reaction Ru(cod)(CO)3* → Ru(CO)3* + cod* on Ru(0001), cod: 1,5-cyclooctadiene | harmonic transition-state theory on optB88-vdW//rev-vdW-DF2 (remark: the same calculation in rev-vdW-DF2 missed its lab check on barriers) | log10(k_rev/s⁻¹) at 300 °C, per site at unit coverages -7.0 | log10 of the reactive sticking probability at 300 °C 0.0
layered hexagonal GaN co-doped with 8.33 cat% Sr and 8.33 cat% Ti, held flat, unstressed, disorder represented by a single Ga40Sr4Ti4N48 quasirandom cell | LDA (remark: the same calculation in HSE06 missed its lab check) | calculated band-gap energy (counting any defect levels) 1.45 eV
gas-phase reaction Co(iPr-dad)2 → Co(iPr-dad) + iPr-dad, iPr-dad: 1,4-diisopropyl-1,4-diazabutadiene | optB88-vdW//PBE0-D3(BJ) (remark: not checked against measurements; a ground state's spin is unsure) | molar enthalpy of reaction at 298 K 316.3 kJ/mol
HfO2/SiO2 on Si(001) (model 2), Hf atom (bonded to 5 O at 1.92 to 2.19 Å; 0.5 Å into the amorphous SiO2 from the SiO2/HfO2 interface nearest the channel's upper face) in a stack | PBEsol ΔSCF on HSE06 geometries (remark: atoms' shifts narrowly missed their lab check; one small model of the interface; a final state kept from drawing electrons into an empty level; the frozen core made Hf's shifts 21% too large in test molecules; includes this model's interface dipole) | Hf 4f BE shift (reference: mean peak position inside the amorphous HfO2 film) 0.80 eV | Hf 4f binding energy shift without final-state screening, measured from the average line inside the amorphous HfO2 0.53 eV | Hf 4f final-state shift vs. the mean BE inside the a-HfO2 layer 0.27 eV
bond-breaking step that turns adsorbed Al(C2H5)F2 into adsorbed Al(C2H5)F plus fluorine adatom on Al/Rh-terminated RhAl(110) | harmonic transition-state theory on optB88-vdW//rev-vdW-DF2 (remark: the same calculation in rev-vdW-DF2 missed its lab check on barriers) | log10 of the rate constant of the forward reaction in s⁻¹ at 200 °C 6.6 | log10 of the rate constant of the forward reaction in s⁻¹ at 300 °C 7.8 | log10 of the rate constant of the forward reaction in s⁻¹ at 400 °C 8.6 | log10(k_rev/s⁻¹) at 300 °C, per site at unit coverages 11.8 | log10 of the reactive sticking probability at 300 °C 0.0
clean surface of InGaZnO4 in the amorphous phase, C atom (in CH3Al; bonded to 3 H and Al) of the adsorbed product of the step AlMe2* → AlMe* + Me* (earlier: AlMe3 monomer dissociates at its bond to Me), coverage = 0.86/nm2 | HSE06 ΔSCF on r2SCAN+rVV10 geometries (remark: not checked against measurements; one small patch, and a learned potential made the glass; the product may have lower forms) | C 1s core-electron binding energy shift (ΔCEBE) relative to C attached to 3 H and Al in an isolated Al(CH3)3 molecule 0.07 eV
Rh(C2H4)(PF3)2* → Rh(PF3)2* + C2H4* on Rh(111) | rev-vdW-DF2 (remark: this method missed its lab check) | forward barrier Ea,fwd, referenced to the adsorbed reactant 0.52 eV
beta-Si3N4, Ge-O pair (Ge_Si–O_i), charge -1, spin 1/2, about C1 symmetry, nucleus: N with 2 Si at 1.71 to 1.78 Å and 1 Ge at 1.82 Å, 2.17 Å from the atom with the most spin | r2SCAN on HSE06 geometries (remark: this charge is never the stable one) | local spin population from Voronoi analysis 0.217 electrons
the product complex of the gas-phase oxygen transfer RhCl(CO) + N2O → RhOCl(CO) + N2, triplet | r2SCAN-D4//ωB97X-D3(BJ) (remark: not checked against measurements) | enthalpy relative to the separated reactants at 298 K -188.0 kJ/mol
Ge-I, substitutional Pt impurity, spin-polarized, total moment 1 μB at charge state -1 and 0 μB at charge state -2 | HSE06 (remark: the spin is unsure; the carrier changes its orbital on the way; from an extrapolated curve; such barriers missed their lab check, and real ones can be far lower) | classical h⁺ capture barrier (CCD curve crossing, q_initial = -2) 0.51 eV
adsorbate-free In0.5Ga0.5As(110), etch step *InCl2 + Cl2(g) → *InCl2-Cl + Cl (on 1 As and 1 In) (Cl2 splitting its Cl-Cl bond; once the site has reacted with 2 Cl2), surface unit cell of 1.46 nm² | r2SCAN+rVV10 (remark: not checked against measurements; a surface atom is also pulled from its site; the alloy is an ordered stand-in; the reacting atom has left the lattice) | energy change from the separated reactants to the product -1.98 eV
aqueous Si-Si cleavage reaction between HF and the Si(SiH3)F2-SiH3 cluster model of silicon, 2 additional explicit water molecules, 1 M etchant, associative mechanism | PBE0-D3(BJ)/SMD//B3LYP-D4 (remark: this method missed its lab check) | complexation free energy at 25 °C (reactant complex minus separated reactants) 27.8 kJ/mol | Gibbs free energy of the first transition state (Si-F bond formation and H transfer) relative to the separated reactants at 25 °C 34.0 kJ/mol | Gibbs free energy change for forming the intermediate adduct from the separated reactants at 25 °C 31.9 kJ/mol | free-energy change at 25 °C on going from the separated reactants to the second transition state (in which Si–Si breaks and H is transferred) 91.8 kJ/mol | Gibbs free energy change from the separated reactants to the product complex at 25 °C -73.6 kJ/mol
amorphous In-Zn mixed oxide with a molar In-to-Zn ratio of 5:1, O atom (bonded to 3 In at 2.09 to 2.13 Å), melt-quench model no. 1, without defects | HSE06 on r2SCAN geometries (remark: such values missed their lab check; a learned potential made the glass) | C_Q (e²qQ/h) of ¹⁷O 5.48 MHz
Σ25 (430)[001] symmetric tilt grain boundary in fluorite CoSi2 | PBEsol (remark: not checked against measurements; may include another fault beside the boundary; a lower structure may exist; may depend on the cell's size) | grain-boundary energy, γGB 0.893 J/m2
the reaction CH3CHCHCH2* → CH2CHCHCH2* + H* on Mo(110) | r2SCAN+rVV10//rev-vdW-DF2 (remark: not checked against measurements) | ΔE_rxn (species adsorbed separately) -0.60 eV
clean (111) facet of Cu, reaction [C5H7O2]* + HfCp(NMe2)3 → NMe2* + [C5H7O2]Hf(C5H5)(NMe2)2* (HfCp(NMe2)3 = (cyclopentadienyl)tris(dimethylamido)hafnium) at a full inhibitor layer of acetylacetone (enol) (bound by Hacac → C5H7O2* + ½ H2; 2.7 per nm²), 1.48 nm² surface unit cell | optB88-vdW//r2SCAN+rVV10 (remark: not checked against measurements; a product has no bond to the surface, and might desorb) | reaction energy from the separated reactants to the adsorbed products -1.75 eV
SiO2/Si(001) (model 3), Si dangling bond (backed by three Si, a centre of the Pb family) near the interface, 0.9 Å into the Si from interface 1, total charge 0, reaction: Si• + H2 → Si-H + H | HSE06 (remark: one path at one site in one model; the released atom ends up bonded, not free; this method missed its lab check) | forward reaction barrier 1.13 eV | ETS − EFS 0.63 eV | energy difference between final and initial states, E_f − Ei 0.50 eV
aminated monoclinic HfO2(001), with 3.8 bridging NH2 and 3.8 bridging OH per nm², band of the rock of NH2 bonded to two Hf (4 modes per cell), 1.1 nm² cell | rev-vdW-DF2 (remark: not checked against measurements) | infrared band strength per cell for out-of-plane polarisation 0.9 km/mol
the second transition state in the aqueous cleavage of the Ga-Sb bond of GaCl2(H2O)-SbH2 (a cluster model of GaSb) by HBr, 3 further explicit waters, etchant at 1 mol/L, its parts already together, a path on which the metal first binds the new group; at this point: H transfer | ωB97M-V/SMD//B3LYP-D4 | Ga-Sb Wiberg bond order (bond to the leaving group) 0.85 | partial charge on the central Ga from IAO population analysis 0.52 e | q_IAO(leaving Sb) 0.55 e
free-standing 1T-ZrS2 ML with OH in place of one S atom | rev-vdW-DF2 | stable defect charge q (EF = midgap) 1 e
a-Al2O3 slab with 7.2 surface OH per nm², octylphosphonic acid adsorbed, A = 2.22 nm², P = 10 Pa | transition-state theory on HSE06-D3(BJ)//r2SCAN+rVV10 (remark: not checked against measurements; includes a surface proton's move; one patch of a glass that a learned potential made; the slab has a lower form) | lg θeq for molecular adsorption at 250 °C, with no reactions considered 0.0
reactant-side complex (CH3CH2OH + SiH(NH2)3 → H2 + Si(NH2)3(OCH2CH3), gas phase), singlet; second reactant: a molecular model of a hydride on nitride; surface modeled: silicon nitride | PBE0-D3(BJ)//ωB97X-D3(BJ) (remark: not checked against measurements) | enthalpy relative to the separated reactants at 298 K -30.1 kJ/mol
wurtzite Al0.67Sc0.33N with Y on 16.7% of the cation sites, (0001) film at -3% biaxial strain, one quasi-random Al24Sc16Y8N48 cell | r2SCAN+rVV10 | mean Born effective charge of Al, ⊥ c 2.67 e | mean c-axis Born effective charge of Al 2.69 e | mean Born effective charge of Sc, ⊥ c 3.06 e | mean c-axis Born effective charge of Sc 3.24 e | mean Born effective charge of Y, ⊥ c 3.27 e | mean c-axis Born effective charge of Y 3.35 e
antipolar orthorhombic (Pbca) HfO2 with Te on 3.12% of the cation sites, stress-free, one quasi-random Hf31TeO64 cell | HSE06 on r2SCAN+rVV10 geometries (remark: not checked against measurements) | calculated band-gap energy (counting any defect levels) 4.68 eV
NO-covered Ni-terminated δ-Ni2Si(100), indexed with b < a < c, 1.05 nm² surface supercell | RPBE//rev-vdW-DF2 (remark: not checked against measurements; the surface itself rearranges; at best metastable in rev-vdW-DF2) | coverage-averaged adsorption energy at 15.3/nm², per adsorbate, negative when stable -0.51 eV
surface obtained from the bare (111) face of bixbyite-structured In2O3 by exchanging 10.1 O per nm² for 2 F apiece, reaction O(surface) + F2(g) → 2 F(surface) + 1/2 O2(g), surface unit cell of 1.78 nm² | rev-vdW-DF2//r2SCAN+rVV10 (remark: not checked against measurements; a rebuilt layer, which a real surface needn't reach) | mean ΔE_rxn from zero up to this coverage -4.17 eV
CuI (P63mc) | rev-vdW-DF2 (remark: not checked against measurements) | ΔfG at T = 200 °C, harmonic, referenced to Cu(s) + I2(g) at p(I2) = 1 bar -0.166 eV/atom | ΔfG at T = 300 °C, harmonic, referenced to Cu(s) + I2(g) at p(I2) = 1 bar -0.135 eV/atom | ΔfG at T = 400 °C, harmonic, referenced to Cu(s) + I2(g) at p(I2) = 1 bar -0.105 eV/atom
diamond (C), interstitial Mg (Mg_i) diffusion, path: the lowest for long-range travel, charge +2 | r2SCAN (remark: this method missed its lab check) | lowest eigenvalue of the saddle-point elastic dipole tensor relative to the orientation-averaged ground state (positive for lattice expansion) -24.2 eV | intermediate principal value of the saddle-point elastic dipole tensor relative to the orientation-averaged ground state (positive = expansive) 17.8 eV | highest principal value of the activation elastic dipole tensor (saddle point minus orientation-averaged ground state, positive for expansion) 17.8 eV
quartz (SiO2) (No. 154), Ge-Ge pair (Ge_Si–Ge_Si), charge -1, spin 1/2, about C1 symmetry, nucleus: Ge with 4 O at 1.79 to 1.92 Å, part of the defect and with the most spin | r2SCAN on HSE06 geometries (remark: this charge is never the stable one; the sign means little, as η is near 1) | CQ(⁷³Ge) -31.0 MHz
the aqueous cleavage of the Si-O bond of Si(OH)3-OSiH3 (a cluster model of SiO2) by water (helped by NH4⁺), 3 further explicit waters, etchant at 1 mol/L, associative path | ωB97M-V/C-PCM//B3LYP-D4 (remark: this method missed its lab check) | complexation free energy at 25 °C (reactant complex minus separated reactants) 17.4 kJ/mol | Gibbs free energy at 25 °C of adduct intermediate Int1 referenced to the infinitely separated reactants 97.0 kJ/mol | ΔG(IM2) relative to isolated reactants (adduct, T = 25 °C) 82.9 kJ/mol | Gibbs free energy change from the separated reactants to the product complex at 25 °C 35.9 kJ/mol
gaseous Hf(NCO)⁺, cation of: (isocyanato)hafnium | ωB97M-V//ωB97X-D3(BJ) (remark: spin-contaminated) | spin multiplicity of the ground state 1
free-standing h-BN monolayer with one CH4 molecule on it and a four-atom pore (one N and its three neighbours removed) whose 6 edge atoms are replaced by O | transition-state theory on rev-vdW-DF2 on r2SCAN+rVV10 geometries (remark: not checked against measurements; rough, by a factor of ten or more; no tunnelling) | log10 of the crossing frequency in s⁻¹ through a single pore from the gas at 1 bar, 25 °C -29.7 | log10 of the crossing frequency in s⁻¹ through a single pore from the gas at 1 bar, 400 °C -10.3